Simulation summary

Ta2Se5 in C2/c; TPSS (remark: doubtful: the gap is so narrow that the bands may be crossed or inverted); computed band-gap energy 0.07 eV
Mn3Al2Si in Cmmm; DFT (LDA) (remark: doubtful: it includes the strain energy of another functional's geometry); heat of formation -0.19 eV atom⁻¹
BeHg2Te3 in Cmc21; DFT-PBEsol; mean atomic volume 29.6 Å³/atom
In3AlP2As2 in Cm; DFT-PBEsol; mass density 4.771 g/cm3; mean nearest-neighbour distance 2.490 Å; cell length a 15.40 Å; cell length b 4.146 Å; unit-cell parameter c 14.36 Å; conventional unit-cell parameter β 117.7 degrees